First-principles data

compound	space group	system	functional	energy per atom referenced to the P1-ordered phase with 75% unlike pairs [meV atom⁻¹]
As5P3	P1	P1 order with 42% unlike pairs	rVV10	-11.40